## clean (0001) surface of ruthenium, reaction [C5H7O2]* + MoCl5 → Cl* + [C5H7O2]MoCl4* at a full inhibitor layer of acetylacetone (enol) (bound by Hacac → C5H7O2* + ½ H2; 2.5 per nm²), 1.57 nm² surface unit cell, gas-phase pressure of 10 Pa
transition-state theory on optB88-vdW//r2SCAN+rVV10 results
remark: not checked against measurements; from a constrained structure, not a true saddle; the adsorbed precursor is ionized, so this holds only at about one per cell; the product can fall back, so it assumes a further step that takes 1 s; the top may be a constrained point on the way into the layer; with estimated vibrations
log10(net TOF / s⁻¹) at 250 °C, without competing reactions: 2.8
log10(net TOF / s⁻¹) at 400 °C, without competing reactions: 1.3
log10(net TOF / s⁻¹) at 550 °C, without competing reactions: -1.4

## model of the native oxide film on cobalt, wurtzite CoO(0001) with bridging OH at a surface density of 5.7 nm⁻², reaction O-H* + Ru(tmm)(CO)3 → O-Ru(CO)3(tmm·H)* (Ru(tmm)(CO)3 = tricarbonyl(trimethylenemethane)ruthenium) at a full inhibitor layer of acetylacetone (enol) (bound by Hacac + OH* → C5H7O2* + H2O; 2.8 per nm²), less one molecule per cell,, 1.40 nm² surface unit cell, gas-phase pressure of 10 Pa
transition-state theory on optB88-vdW//r2SCAN+rVV10 results
remark: not checked against measurements; from a constrained structure, not a true saddle; other bonds change too; the true top may be higher; this method nearly closes the oxide's gap; with estimated vibrations
log10(net TOF / s⁻¹) at 150 °C, without competing reactions: -11.7
log10(net TOF / s⁻¹) at 250 °C, without competing reactions: -9.6
log10(net TOF / s⁻¹) at 350 °C, without competing reactions: -8.4

## Co(0001), with a full layer of H in fcc hollows, reaction aniline → C6H6N* + H* (by C-H scission), 0.84 nm² cell, gas at 10 Pa
transition-state theory on rev-vdW-DF2//r2SCAN+rVV10 results
remark: this method missed its lab check on sticking probabilities; assumes that the H is carried off; with estimated vibrations
log10(net TOF / s⁻¹) at 150 °C, without competing reactions: -20.5
log10(net TOF / s⁻¹) at 250 °C, without competing reactions: -16.8
log10(net TOF / s⁻¹) at 350 °C, without competing reactions: -14.2
log10(net TOF / s⁻¹) at 450 °C, without competing reactions: -12.3

## OH-terminated amorphous TiO$_{2}$ (4.1 OH nm⁻²), reaction O-[C4H12NSi]* + MoCl5 → O-MoCl4* + [C4H12NSi]Cl* at a full inhibitor layer of bis(dimethylamino)dimethylsilane (bound by SiMe2(NMe2)2 + H* → SiC4H12N* + C2H7N; 2.0 per nm²), less one molecule per cell,, 1.46 nm² surface unit cell, gas-phase pressure of 10 Pa
transition-state theory on rev-vdW-DF2//r2SCAN+rVV10 results
remark: not checked against measurements; an unconfirmed saddle; one patch of a glass that a learned potential made; the product can fall back, so it assumes a further step that takes 1 s; with estimated vibrations
log10(net TOF / s⁻¹) at 250 °C, without competing reactions: -8.3
log10(net TOF / s⁻¹) at 400 °C, without competing reactions: -9.6
log10(net TOF / s⁻¹) at 550 °C, without competing reactions: -10.4

## bare (100)-oriented Si$_{0.5}$Ge$_{0.5}$ surface reconstructed into a p(2×2) pattern of tilted dimers, reaction Ge2H6 → GeH2* + H* + GeH3* (in which further bonds part too), 1.22 nm² surface unit cell, gas-phase pressure of 10 Pa
transition-state theory on optB88-vdW//r2SCAN+rVV10 results
remark: r2SCAN+rVV10 missed its lab check on sticking probabilities; a lower path may exist; one random arrangement of the alloy; other bonds change too; with estimated vibrations
log10(net TOF / s⁻¹) at 150 °C, without competing reactions: -1.1
log10(net TOF / s⁻¹) at 250 °C, without competing reactions: -1.0
log10(net TOF / s⁻¹) at 350 °C, without competing reactions: -0.9
log10(net TOF / s⁻¹) at 450 °C, without competing reactions: -0.8

## OH-terminated amorphous SiO$_{2}$ (4.1 OH nm⁻²), reaction O-H* + Ru(dmpd)2 → O-Ru(dmpd)* + Hdmpd (Ru(dmpd)2 = bis(2,4-dimethylpentadienyl)ruthenium) at a full inhibitor layer of bis(dimethylamino)dimethylsilane (bound by SiMe2(NMe2)2 + H* → SiC4H12N* + C2H7N; 2.1 per nm²), less one molecule per cell,, 1.45 nm² surface unit cell, gas-phase pressure of 10 Pa
transition-state theory on rev-vdW-DF2//r2SCAN+rVV10 results
remark: not checked against measurements; one patch of a glass that a learned potential made; the reference layer relaxed to a lower form; the slab has a lower form; with estimated vibrations
log10(net TOF / s⁻¹) at 150 °C, without competing reactions: -9.8
log10(net TOF / s⁻¹) at 250 °C, without competing reactions: -8.2
log10(net TOF / s⁻¹) at 350 °C, without competing reactions: -7.1

## clean (110) surface of tungsten, reaction Mo(NtBu)2(NMe2)2 → Mo(NtBu)(NMe2)2* + NtBu* (Mo(NtBu)2(NMe2)2 = bis(tert-butylimido)bis(dimethylamido)molybdenum) at a full inhibitor layer of trimethoxy(propyl)silane (bound by Si(nPr)(OMe)3 → SiC5H13O2* + CH2O* + ½ H2; 2.0 per nm²), less one molecule per cell,, 1.48 nm² surface unit cell, gas-phase pressure of 10 Pa
transition-state theory on optB88-vdW//r2SCAN+rVV10 results
remark: not checked against measurements; a higher saddle may lie on the way; the product can fall back, so it assumes a further step that takes 1 s; the reference layer relaxed to a lower form; with estimated vibrations
log10(net TOF / s⁻¹) at 150 °C, without competing reactions: -9.8
log10(net TOF / s⁻¹) at 250 °C, without competing reactions: -9.1
log10(net TOF / s⁻¹) at 350 °C, without competing reactions: -10.8

## hydroxylated m-ZrO$_{2}$($\bar{1}$11), bridging OH coverage 4.5 nm⁻², reaction MoCl5 → MoCl4* + Cl* at a full inhibitor layer of bis(dimethylamino)dimethylsilane (bound by SiMe2(NMe2)2 + H* → SiC4H12N* + C2H7N; 2.3 per nm²), less one molecule per cell,, 1.33 nm² surface unit cell, gas-phase pressure of 10 Pa
transition-state theory on optB88-vdW//r2SCAN+rVV10 results
remark: not checked against measurements; from a constrained structure, not a true saddle; in the adsorbed product the ligand only bridges to the surface; other bonds change too; the product can fall back, so it assumes a further step that takes 1 s; with estimated vibrations
log10(net TOF / s⁻¹) at 250 °C, without competing reactions: -1.2
log10(net TOF / s⁻¹) at 400 °C, without competing reactions: -0.9
log10(net TOF / s⁻¹) at 550 °C, without competing reactions: -0.7

## OH-terminated amorphous Al$_{2}$O$_{3}$ (7.2 OH nm⁻²), reaction [C4H10N]* + MoO2Cl2 → Cl* + [C4H10N]MoO2Cl* at a full inhibitor layer of butylamine (bound by BuNH2 + OH* → C4H10N* + H2O; 3.6 per nm²), less one molecule per cell,, 1.11 nm² surface unit cell, gas-phase pressure of 10 Pa
transition-state theory on ωB97M-V//r2SCAN+rVV10 results
remark: not checked against measurements; an unconfirmed saddle; one patch of a glass that a learned potential made; other bonds change too; the product can fall back, so it assumes a further step that takes 1 s; the slab has a lower form; with estimated vibrations
log10(net TOF / s⁻¹) at 250 °C, without competing reactions: -1.2
log10(net TOF / s⁻¹) at 400 °C, without competing reactions: -1.1
log10(net TOF / s⁻¹) at 550 °C, without competing reactions: -2.2

## Cu2O(100) with 5.6 bridging OH per nm² (a model of copper's native oxide), reaction O-H* + Hf(NMe2)4 → O-Hf(NMe2)3* + HNMe2 (Hf(NMe2)4 = tetrakis(dimethylamido)hafnium) at a full inhibitor layer of aniline (bound by aniline + OH* → C6H6N* + H2O; 4.2 per nm²), less one molecule per cell,, 1.43 nm² cell, gas at 10 Pa
transition-state theory on HSE06-D3(BJ)//r2SCAN+rVV10 results
remark: not checked against measurements; with estimated vibrations
log10(net TOF / s⁻¹) at 150 °C, without competing reactions: -15.6
log10(net TOF / s⁻¹) at 250 °C, without competing reactions: -13.8
log10(net TOF / s⁻¹) at 350 °C, without competing reactions: -12.7

## amorphous Si$_{3}$N$_{4}$ surface with 4.3 NH$_{2}$ nm⁻² and 4.3 NH nm⁻², reaction HfI4 → HfI3* + I*, 1.16 nm² surface unit cell, gas-phase pressure of 10 Pa
transition-state theory on ωB97M-V//r2SCAN+rVV10 results
remark: r2SCAN+rVV10 missed its lab check on sticking probabilities; includes a surface proton's move; its edge-sharing tetrahedra may be unusually reactive; one patch of a glass that a learned potential made; the product can fall back, so it assumes a further step that takes 1 s; the saddle may be that of another motion; the slab has a lower form; with estimated vibrations
log10(net TOF / s⁻¹) at 150 °C, without competing reactions: -10.2
log10(net TOF / s⁻¹) at 250 °C, without competing reactions: -6.0
log10(net TOF / s⁻¹) at 350 °C, without competing reactions: -3.2
log10(net TOF / s⁻¹) at 450 °C, without competing reactions: -1.8

## TiN(100) (clean surface), reaction [CH3O]* + Hf(NMe2)4 → NMe2* + [CH3O]Hf(NMe2)3 (Hf(NMe2)4 = tetrakis(dimethylamido)hafnium) at a full inhibitor layer of trimethoxy(propyl)silane (bound by Si(nPr)(OMe)3 → SiC5H13O2* + CH3O*; 1.7 per nm²), 1.78 nm² surface unit cell, gas-phase pressure of 10 Pa
transition-state theory on r2SCAN+rVV10 results
remark: not checked against measurements; an unconfirmed saddle; its electronic state is in doubt; other bonds change too; the separated products may be too high; with estimated vibrations
log10(net TOF / s⁻¹) at 150 °C, without competing reactions: -10.9
log10(net TOF / s⁻¹) at 250 °C, without competing reactions: -10.3
log10(net TOF / s⁻¹) at 350 °C, without competing reactions: -9.8

## OH-terminated amorphous HfO$_{2}$ (6.7 OH nm⁻²), reaction O-H* + Ru(EtCp)2 → O-Ru(EtCp)* + EtCpH (Ru(EtCp)2 = bis(ethylcyclopentadienyl)ruthenium) at a full inhibitor layer of bis(dimethylamino)dimethylsilane (bound by SiMe2(NMe2)2 + H* → SiC4H12N* + C2H7N; 1.7 per nm²), 1.19 nm² surface unit cell, gas-phase pressure of 10 Pa
transition-state theory on r2SCAN+rVV10 results
remark: not checked against measurements; a surface atom is drawn up, over an unknown barrier; an unconfirmed saddle; one patch of a glass that a learned potential made; the separated products may be too high; with estimated vibrations
log10(net TOF / s⁻¹) at 150 °C, without competing reactions: -38.8
log10(net TOF / s⁻¹) at 250 °C, without competing reactions: -31.7
log10(net TOF / s⁻¹) at 350 °C, without competing reactions: -26.9

## Si(100)-(2×1):H with one H per dimer atom, reaction SiMe3(NMe2) → SiMe3* + NMe2* (opening one of the surface's Si-Si bonds; SiMe3(NMe2) = (dimethylamino)trimethylsilane), 1.18 nm² surface unit cell, gas-phase pressure of 10 Pa
transition-state theory on r2SCAN+rVV10 results
remark: this method missed its lab check on sticking probabilities; the product can fall back, so it assumes a further step that takes 1 s; with estimated vibrations
log10(net TOF / s⁻¹) at 150 °C, without competing reactions: -23.3
log10(net TOF / s⁻¹) at 250 °C, without competing reactions: -19.2
log10(net TOF / s⁻¹) at 350 °C, without competing reactions: -16.8
log10(net TOF / s⁻¹) at 450 °C, without competing reactions: -16.3

## clean (110) surface of molybdenum, reaction Mo(CO)6 → Mo(CO)5* + CO* at a full inhibitor layer of butyl(dimethylamino)dimethylsilane (bound by SiMe2(nBu)(NMe2) → SiC8H20N* + ½ H2; 2.0 per nm²), less one molecule per cell,, 1.54 nm² surface unit cell, gas-phase pressure of 10 Pa
transition-state theory on rev-vdW-DF2//r2SCAN+rVV10 results
remark: not checked against measurements; with estimated vibrations
log10(net TOF / s⁻¹) at 150 °C, without competing reactions: 4.2
log10(net TOF / s⁻¹) at 250 °C, without competing reactions: 4.2
log10(net TOF / s⁻¹) at 350 °C, without competing reactions: 4.1

## clean (111) surface of copper, reaction ethanedithiol → HS* + C2H4* + HS* (in which further bonds part too; ethanedithiol = 1,2-ethanedithiol), 0.88 nm² surface unit cell, gas-phase pressure of 10 Pa
transition-state theory on optB88-vdW//r2SCAN+rVV10 results
remark: r2SCAN+rVV10 missed its lab check on sticking probabilities; other bonds change too; with estimated vibrations
log10(net TOF / s⁻¹) at 150 °C, without competing reactions: 4.0
log10(net TOF / s⁻¹) at 250 °C, without competing reactions: 3.3
log10(net TOF / s⁻¹) at 350 °C, without competing reactions: 1.0
log10(net TOF / s⁻¹) at 450 °C, without competing reactions: -1.0